Within r2SCAN+rVV10+SOC, Ga at the As position (GaAs) in Pd₅ScAs (space group P4/mmm) (substituted fraction x = 1/4) is found to have a DOS within ~0.4 eV of E_F of 0.190 states/eV per atom.
ScCr2W3 (space group Cm) was studied in PET-OMat-S (machine-learned potential), where its isotropic aggregate V_S equals 2.466 km s⁻¹ and its Debye temperature (elastic) equals 332.3 K.
Within DD-RSH-CAM, Co substituting for Pd in Ba4PdP2 (space group I-42d) (1 in 4) is found to have a largest on-site spin moment of 2.075 Bohr magnetons.
As at the Se position (AsSe) (site 2 of 4) in Mo₃TiSe₈ (space group P6̄m2) (substituted fraction x = 1/24) was studied in MVS, where its DOS within ~0.4 eV of E_F equals 0.248 states/eV per atom.
Within HSE06 hybrid DFT, neutral O at an interstitial site (Oᵢ) in Ca₂SiS₄ (space group Ama2) (calculated in a cell of 28 atoms) is found to have a computed largest energy gap near the Fermi level of 3.786 eV and a computed electronic gap between occupied and empty levels of 3.786 eV.
Within rev-vdW-DF2, NiSeS₅F₂ (space group P1) (remark: doubtful) is found to have a computed bandgap of 0.62 eV.
Neutral In on the Mg site (InMg) (next to 12 Mg) in InMg₇ (space group C2/m) (32-atom cell, In-rich growth conditions) was studied in HSE06 hybrid DFT (remark: doubtful: it includes the strain energy of another functional's geometry), where its formation enthalpy equals -0.42 eV.
Within DFT (PBEsol), WSiC₂ (space group R3m) is found to have an E_f of 0.22 eV per atom.
Ca at the Sc position (CaSc) (site 1 of 2) in TiSc₂O₅ (space group Cmc2₁) (substituted fraction x = 1/12) was studied in DD-RSH-CAM (remark: doubtful), where its computed largest energy gap near the Fermi level equals 4.451 eV.
InSiTe3 (space group P-31m) was studied in PBEsol+SOC, where its computed largest energy gap near the Fermi level equals 0.226 eV and its computed electronic gap between occupied and empty levels equals 0.226 eV.
Within vdW-DF, the WNiO₄ (010) surface (space group P2/c) (5.6 Å slab) (remark: not the ground state) is found to have an ionisation energy of 7.51 eV.
Within r2SCAN meta-GGA, neutral Zn on the Zr site (ZnZr) in Zn₃Zr (space group P6₃/mmc) (calculated in a cell of 24 atoms) is found to have a DOS within ~0.4 eV of E_F of 0.430 states/eV per atom.
Within GFN1-xTB (tight binding), Ag6Cu (space group Fmmm) is found to have a volume of 18.1 A^3/atom.
Within DFT (PBEsol), the (100) surface of FeB (space group Cmcm) (8.5 Å film) is found to have an avg. NN distance r_NN of 1.935 angstrom, a film thickness t from the outermost nuclear positions of 6.985 angstrom and a closest atom–atom distance of 1.759 angstrom.
Within HSEsol, the Fr₂Se (110) surface (space group Fm3̄m) (8.9 Å slab) is found to have an electron affinity χ of 1.74 eV.
Within r2SCAN+SOC, a neutral S interstitial (Sᵢ) in Y₂SiS (space group I4₁/amd) (calculated in a cell of 32 atoms) is found to have a DOS within ~0.4 eV of E_F of 0.207 states/eV per atom.